molybdenum vanadium telluride (Mo3VTe8) (P-6m2), neutral vanadium-on-Te antisite defect (site 1 of 4), 36-atom supercell, referenced to the pure elements by r2SCAN meta-GGA (remark: doubtful: it includes the strain energy of another functional's geometry) -> defect formation enthalpy ΔHf 2.60 eV
intermetallic Y2PdGa7 (P4mm), neutral Ga interstitial (Ga_i), 30-atom supercell, referenced to the pure elements by DFT (PBEsol) -> defect formation enthalpy ΔHf 2.06 eV
Sr10Bi4O3 (I4/mmm), neutral Bi-on-Sr antisite (site 2 of 4), 34-atom cell, from the pure elements by vdW-DF2 (remark: doubtful: it includes the strain energy of another functional's geometry) -> defect formation enthalpy ΔHf -0.47 eV
mercury manganese fluoride (HgMnF6) (R-3), neutral Hg vacancy (V_Hg), 32-atom supercell, referenced to the pure elements by r2SCAN meta-GGA -> defect formation enthalpy ΔHf 6.03 eV
Sr4GeTeI2 (P2/m), neutral I interstitial (I_i), 32-atom supercell, referenced to the pure elements by HSE06 hybrid DFT (remark: doubtful: it includes the strain energy of another functional's geometry) -> defect formation enthalpy ΔHf -1.13 eV
MgCu2Zn10 (P-1), neutral Mg-on-Cu antisite, 26-atom cell, from the pure elements by r²SCAN+D3(BJ) (remark: doubtful: it includes the strain energy of another functional's geometry) -> defect formation enthalpy ΔHf 0.60 eV
intermetallic Ba3Al2Sn3 (P2_1/m), neutral Ba vacancy (V_Ba) (12-fold site), 32-atom supercell, referenced to the pure elements by PET-OMat-S (machine-learned potential) -> defect formation enthalpy ΔHf 2.00 eV
Hf3ZrTi2N6 (P1), neutral Hf vacancy (site 2 of 3), 36-atom cell, from the pure elements by HSE06 hybrid DFT (remark: doubtful: it includes the strain energy of another functional's geometry) -> defect formation enthalpy ΔHf 1.74 eV
aluminum hafnium zirconium carbide (Al4HfZr2C6) (R-3m), neutral Zr interstitial (Zr_i), 52-atom supercell, referenced to the pure elements by optPBE-vdW (remark: doubtful: it includes the strain energy of another functional's geometry) -> defect formation enthalpy ΔHf 1.90 eV
intermetallic IrPt7 (Fm-3m), neutral H in an interstitial position (H_i), in the iridium-rich limit, using a cell of 32 atoms by SevenNet-l3i5 (machine-learned potential) -> defect formation enthalpy ΔHf 1.00 eV
intermetallic MgNbRuIr (F-43m), neutral Ru vacancy (V_Ru), 32-atom supercell, referenced to the pure elements by rSCAN (remark: doubtful: it includes the strain energy of another functional's geometry) -> defect formation enthalpy ΔHf 1.68 eV
titanium ditelluride (R-3m), neutral Te vacancy (V_Te), in the titanium-rich limit, using a cell of 36 atoms by r²SCAN+D3(BJ) -> defect formation enthalpy ΔHf 0.92 eV